Ge, complex of substitutional C and H in an interstitial position, at the measured lattice, charge 0, C3v symmetry, local vibrational mode: the 2nd highest of 4, a bend or wag of H across its bond to C, 2-fold degenerate
functional: DFT-r2SCAN
kinetic energy distribution (KED) fraction for the H atom in the defect: 0.93
kinetic energy distribution (KED) fraction for the C atom in the defect: 0.07

TiBr* → Ti* + Br* on Al-terminated Al₃Ti(110) with 5.7 Al(CH₃)/nm² precoverage, surface cell area 1.4 nm²
functional: optB88-vdW//rev-vdW-DF2
remark: the same calculation in rev-vdW-DF2 missed its lab check on clean surfaces' barriers; the layer rearranges into a lower form than its reference; the layer has a lower arrangement that the search missed; the barrier may be too high, as the path starts above the reactants' lowest state; the saddle has no imaginary mode on a rigid slab; counts from the reactant's rearranged layer; the top may be too high, as its layer is in a higher form than the reactant's; the search may have missed a lower arrangement of the layer
energy barrier for the surface reaction from the adsorbed initial state: 1.41 eV

amorphous In2O3, In atom (bonded to 5 O; 3.09 Å from the defect) at interstitial H (charge -1; as H on metal; nearest metals In at 1.7 Å, In at 3.1 Å, In at 3.1 Å, In at 3.2 Å and In at 3.5 Å)
functional: HSE06 on r2SCAN geometries
remark: such values missed their lab check, which had only other elements; a learned potential made the glass; usually not the lowest form at this charge; includes a lasting rearrangement of the glass
¹¹⁵In quadrupolar coupling constant C_Q: -133 MHz

amorphous In-Ga-Zn oxide (In:Ga:Zn = 2:1:1), O atom (of those within 4 Å) whose 1s level changes most at an O vacancy (charge +2)
functional: LAK with a full core hole on r2SCAN geometries
remark: such values missed their lab check; a learned potential made the glass; some sites aren't minima in HSE06; some sites include a lasting rearrangement of the glass
mean change in the oxygen K-edge X-ray absorption onset energy of the same atom on introducing the defect (34 sites): -0.11 eV
chemical shift of the O K absorption edge onset relative to the same atom with no defect (bottom of the range over 34 sites): -1.23 eV
defect-induced shift of the O K-edge XAS onset for the same atom (highest of 34 sites): 0.62 eV
standard deviation (1σ) of the O K-edge absorption onset shift over 34 sites: 0.40 eV
O K-edge onset shift relative to the same atom without the defect, averaged over the 4 sites bonded to 2 In and 1 Ga: -0.23 eV
shift of the O K-edge absorption onset relative to the same atom without the defect, mean over the 4 sites bonded to 2 In, 1 Ga and 1 Zn: 0.02 eV

indium gallium oxide (amorphous, 1 In per 5 Ga), Ga atom (bonded to 4 O; 3.86 Å from the defect) at interstitial H (charge -1; as H on metal; nearest metals Ga at 1.6 Å, In at 2.1 Å, Ga at 3.0 Å, Ga at 3.0 Å and Ga at 3.3 Å)
functional: HSE06 on r2SCAN geometries
remark: such values missed their lab check; a learned potential made the glass; usually not the lowest form at this charge
⁷¹Ga C_Q: 10.7 MHz

Si–Si oxidation reaction between the HO₂⁻ anion and the Si(SiH₃)F₂–SiH₃ molecular cluster model of silicon in water, 1 M etchant, 2 extra explicit solvent waters, competing path to the lowest found, oxidation in multiple steps
functional: DLPNO-CCSD(T)/CBS//B3LYP-D4 plus ωB97M-V/SMD solvation
remark: this method missed its lab check; rough, as a constrained structure stands in for a saddle
free energy of activation ΔG_act (25 °C, max. rise from reactants or any prior minimum): 36.4 kJ/mol

splitting of chemisorbed PF₂ into adsorbed PF and a fluorine adatom on Si-terminated Mo₅Si₃(110)
functional: harmonic transition-state theory on RPBE//rev-vdW-DF2
log10 of the forward rate coefficient in s⁻¹ at 200 °C: 2.9
log10 of the forward rate coefficient in s⁻¹ at 300 °C: 4.6
log10 of the forward rate coefficient in s⁻¹ at 400 °C: 5.8
log10 of the reverse rate constant in s⁻¹ at 300 °C, per site at unit coverages: 3.7

Cl on O's site in amorphous In-Ga oxide (In:Ga = 2:1), at an O site originally bonded to Ga at 1.86 Å, Ga at 1.94 Å, In at 2.26 Å
functional: HISS
remark: a learned potential made the glass; not checked against measurements; one site in one model; one of its charges may have a lower form; includes a lasting rearrangement of the glass
charge-state transition level (1+/1-) under the CBM: -0.49 eV

bare GaSb(110) surface, etch step (*Sb)2(*SbF)GaF → the surface without it + GaF(g) (GaF leaving; once the site has reacted with 1 F2), 1.58 nm² surface cell
functional: rev-vdW-DF2//r2SCAN+rVV10
remark: not checked against measurements
overall reaction energy to the desorbed products: 1.23 eV
energy change on desorption of the gaseous product: 0.70 eV

gas-phase dissociative electron attachment e⁻ + Mo(C2Me2)(CO)5 → Mo(C2Me2)(CO)4⁻ + CO, C2Me2: 2-butyne
functional: B2GP-PLYP-D3(BJ)//ωB97X-D3(BJ)
remark: not checked against measurements
thermochemical threshold at 0 K: 0.26 eV

reaction Ir(EtCp)(chd)* → Ir(cyclo[CH2CHCHCHCHCH])(EtCp)* + H* on Ir(111) precovered with 3.7 NH per nm², 1.61 nm² cell, chd: 1,3-cyclohexadiene
functional: optB88-vdW//rev-vdW-DF2
remark: the same calculation in rev-vdW-DF2 missed its lab check on clean surfaces' barriers; the layer has a lower arrangement that the search missed; the search may have missed a lower arrangement of the layer; it binds differently on the clean surface
difference in gas-referenced transition-state energy between the covered and clean surfaces (covered − clean): 0.77 eV

gallium phosphide (GaP), complex of a substitutional O impurity at the P site and a substitutional O impurity at the P site, charge +2, C2v symmetry, local vibrational mode: the highest of 6 found about its light atoms, shared by the defect's O and O
functional: PBEsol at r2SCAN's lattice
harmonic vibrational frequency (64-site supercell, single k-point): 439 cm-1

the reaction Sc(N(CH3)2)3(g) + 6 [AlH(CH3)2]2(g) → Al3Sc(s) + 9 Al(CH3)3(g) + 3 HCN(g) + 9 H2(g)
functional: CCSD(T) with measured sublimation enthalpies and rev-vdW-DF2's formation energy of the solid
reaction enthalpy ΔH at T = 298 K: 7.08 eV

amorphous multicomponent oxide with In, Ga and Zn cations in a mole ratio of 2:1:3, O atom (neighbours In at 2.08 Å (which has 5 O), In at 2.09 Å (4 O), In at 2.18 Å (6 O); 2.61 Å from the defect) at an O vacancy (charge 0; the missing O was bonded to 3 In and 1 Zn; nearest metals In at 1.7 Å, Zn at 1.9 Å, In at 2.5 Å, In at 2.6 Å and In at 3.2 Å)
functional: HSE06 ΔSCF on r2SCAN geometries
remark: not checked against measurements; a learned potential made the glass; includes a lasting rearrangement of the glass
E_B(O 1s) − ⟨E_B(O 1s, defect-free film)⟩: -1.15 eV

monoclinic HfO₂(010) film with W(110) top and bottom electrodes and 5.6 × 10¹⁴ cm⁻² of extra oxygen, Hf atom (bonded to 6 O at 2.05 to 2.18 Å and 1 H at 2.21 Å; bonded to the added H; 2.8 Å into the monoclinic HfO2(010) from the electrode's outer plane) at H on O's site (1.8 Å into the monoclinic HfO2(010) from the electrode's outer plane) in a stack
functional: PBEsol ΔSCF on r2SCAN geometries
remark: atoms' shifts narrowly missed their lab check; one small model of the interface; includes a wider rearrangement of the stack; a final state screened by an electron from the metal, up to 1 eV under the poorly screened one; the oxide's binding energies are probably too high
Hf 4f BE shift vs. HfF₄(g) (solid from E_F, gas from E_vac): -9.01 eV

alpha-Al2O3 (R-3c), interstitial Ta, charge +2, spin 1/2, about Ci symmetry, nucleus: Al with 6 O at 1.77 to 2.22 Å, 2.33 Å from the atom with the most spin, mean of 2 alike
functional: DFT-HSE06
remark: this charge is never the stable one; the isotropic part lacks core polarization
isotropic component of the aluminum-27 hyperfine interaction: -25.8 MHz
²⁷Al dipolar hyperfine coupling b (A_∥ = a_iso + 2b): -0.69 MHz

the reaction Al(N(CH3)2)* + H* → Al* + HN(CH3)2* on Al-terminated D023-ZrAl3(110)
functional: optB88-vdW//rev-vdW-DF2
remark: this method puts whole depositions too far uphill
reaction energy at infinite separation of the adsorbed species: 0.13 eV

the reaction Nb(CH3)3Cl2* → Nb(CH2)(CH3)2Cl2* + H* on Si-terminated NbSi2(10-12) precovered with 9.8 H per nm², 1.53 nm² cell
functional: r2SCAN+rVV10//rev-vdW-DF2
remark: the same calculation in rev-vdW-DF2 missed its lab check on clean surfaces' barriers; the surface itself rearranges; the layer rearranges into a higher form than its reference, and a lower one may exist
apparent activation barrier, referenced to the gas-phase reactant: -0.26 eV
difference in gas-referenced transition-state energy between the covered and clean surfaces (covered − clean): 0.90 eV

cubic ordered In₀.₂₅Al₀.₇₅As (P4̄3m), C in an interstitial position, alloy with an ordered atomic arrangement
functional: r2SCAN with HSE06 band edges
remark: a charge may not be stable; a lower state may be missing
charge-state transition level (1-/2-) referenced to the VBM: 2.12 eV
charge-state transition level (1-/2-) under the CBM: 0.03 eV

HfZrO4 (Pc), Al on Zr's site next to Ta on Hf's site, polar orthorhombic phase, Hf and Zr in alternate (001) planes, charge -2
functional: DFT-r2SCAN
remark: such values missed their lab check, which had only other elements
initial-state chemical shift of the zirconium 3d binding energy for one atom 2.9 Å from the centre of the defect, referenced to the perfect lattice: -1.05 eV
initial-state chemical shift of the zirconium 3d binding energy for one atom 4.5 Å from the centre of the defect, referenced to the perfect lattice: -0.52 eV

a regular O atom (as a self-trapping site) near the interface of amorphous Al2O3 on amorphous InGa3Zn2O8, 0.1 Å into the amorphous InGa3Zn2O8 from interface 1, at a site bonded to 1 Al + 1 Ga
functional: DFT-HSE06
remark: one site in one model
total spin magnetic moment (q = 0): 0.00 Bohr magnetons

PH₃ on the bare rhenium (0001) surface, associative (non-dissociative) adsorption at 0.95 nm⁻²
functional: r2SCAN+rVV10
remark: at best metastable, as a reacted form is lower in r2SCAN+rVV10
shortest P-Re bond length between adsorbate and surface: 2.39 angstrom
largest Δd(P-H) on adsorption: -0.004 angstrom

amorphous In-Ga-Zn oxide (In:Ga:Zn = 5:1:6), O atom (bonded to 1 In, 1 Ga and 1 Zn; 3.14 Å from the defect) at an O vacancy holding two H (charge +2; as one H on metal and a hydroxyl; the missing O was bonded to 2 In and 1 Ga; nearest metals Ga at 1.8 Å, In at 2.3 Å, In at 2.4 Å, Zn at 3.4 Å and Zn at 3.7 Å)
functional: DFT-r2SCAN
remark: not checked against measurements; a learned potential made the glass; without the cell's charged background, about 0.2 eV higher per unit of positive charge; with the core hole its sign may differ
initial-state ΔBE(O 1s) vs. the O mean in the defect-free film: -0.07 eV
initial-state oxygen 1s core-electron binding energy minus that of the same atom without the defect: 0.13 eV

a-ZrO₂-coated a-Al₂O₃, Al atom (bonded to 4 O at 1.74 to 1.81 Å; 2.8 Å from the defect's centre; 1.7 Å into the amorphous Al2O3 from the interface) at an O vacancy (charge 0; 0.9 Å into the amorphous Al2O3 from the interface) in a stack
functional: PBEsol ΔSCF on HSE06 geometries
remark: atoms' shifts narrowly missed their lab check; one small model of the interface; includes a wider rearrangement of the stack; the frozen core made Al's shifts 12% off in test molecules
Al 2p BE shift vs. the same atom without the defect: 0.05 eV
initial-state component of the Al 2p CLS vs. the same atom in the defect-free cell: 0.06 eV
final-state relaxation contribution to the Al 2p BE shift vs. the same atom with no defect: -0.01 eV

C diffusion along the Σ3(112)[11̄0] symmetric tilt GB in fcc Cu
functional: DFT-PBEsol
remark: the same calculation in r2SCAN missed its lab check
carbon interstitial migration energy in the [11̄0] direction: 0.59 eV
carbon interstitial migration energy in the [111̄] direction: 1.39 eV

amorphous AlF3, ligand transfer F* + Sn(acac)2 → acac* + SnF(acac), which hands acac to a top Al atom (originally bonded to 5 F), 1.39 nm² cell
functional: RPBE//r2SCAN+rVV10
remark: r2SCAN+rVV10 missed its lab check on barriers; a higher saddle may lie on the way; a lower path may exist; one site of one small amorphous model; the barrier may be largely the molecule's release from another site; the saddle may be that of another motion
activation energy E_a, referenced to the adsorbed state: 2.97 eV
energy of the transition state relative to the isolated reactants: 2.04 eV
E_a,rev (from the adsorbed products): 2.24 eV

t-phase (P42/nmc) HfO₂ with La and Y dopants on 3.12% and 3.12% of the cation sites and compensating vacancies on 1.56% of the O sublattice, no applied stress, one SQS realization with cell contents Hf₃₀LaYO₆₃
functional: DFT-HSE06
remark: not checked against measurements; the tetragonal cell is distorted, and is tetragonal only on average
calculated energy band gap (counting any defect levels): 5.88 eV

monoclinic HfO₂, complex of a substitutional Al impurity at the Hf site and a substitutional Al impurity at the Hf site, spin magnetic moments of 1 and 0 μB in charge states -1 and -2, respectively, metastable in charge state -2
functional: DD-r2SCAN
remark: one charge is never the lowest (negative U); such values missed their lab check
E_rel (q = -1, from the q = -2 geometry): 1.29 eV
E_rel (q = -2, from the q = -1 geometry): 2.05 eV

amorphous In-Ga-Zn oxide (In:Ga:Zn = 10:1:1), O atom (neighbours In at 2.15 Å (which has 5 O), In at 2.23 Å (5 O), In at 2.29 Å (6 O), In at 2.33 Å (5 O)), defect-free, quenched sample 6, 1 eV broadening, energy scale calibrated to ZnO's measured peak
functional: LAK with a full core hole on r2SCAN geometries
remark: such values missed their lab check; a learned potential made the glass
photon energy at which the O K-edge absorption cross section first reaches 0.25 Mb: 531.15 eV
intensity-weighted mean energy of the O K-edge absorption (528–548 eV): 537.91 eV
location of the 1st of 2 maxima in the O K-edge absorption cross-section: 532.7 eV
photon energy of O K-edge absorption peak 2 of 2: 537.8 eV

(Mg, Si) co-doped layered hexagonal GaN with 16.7% Mg and 16.7% Si on the cation sites, layers held flat, 0% biaxial strain relative to the wurtzite phase's (0001) plane, one Ga₃₂Mg₈Si₈N₄₈ SQS cell
functional: r2SCAN+rVV10
remark: not checked against measurements
relative energy with respect to the wurtzite film: 526.5 meV per formula unit

hydroxylated (111) surface of bixbyite-type Y₂O₃, bearing 3.1 bridging OH groups per square nanometre, reaction O-H* + YCp3 → O-Y(C5H5)2* + CpH (first ligand exchange), 1.94 nm² surface cell
functional: rev-vdW-DF2//r2SCAN+rVV10
remark: not checked against measurements
pre-reaction adsorption energy, negative when bound: -1.26 eV
E(separated products) − E(separated reactants): -0.64 eV
ΔE_rxn from the separated reactants to the separated products, at the most favourable site found: -0.75 eV
reaction energy ΔE, separated reactants → adsorbed products (before desorption): -1.01 eV
ΔE_des of the gaseous product: 0.38 eV

amorphous phase of InGaZnO₄ (3 K/ps quench), O atom (bonded to 2 In and 2 Zn; 3.51 Å from the defect) at an O vacancy (charge 0; the missing O was bonded to 1 In, 1 Ga and 1 Zn; nearest metals Zn at 1.5 Å, In at 1.6 Å, Ga at 2.6 Å, Ga at 3.3 Å and In at 3.7 Å)
functional: LAK on r2SCAN geometries
remark: such values missed their lab check; a learned potential made the glass
nuclear quadrupole coupling constant C_Q of ¹⁷O: 2.99 MHz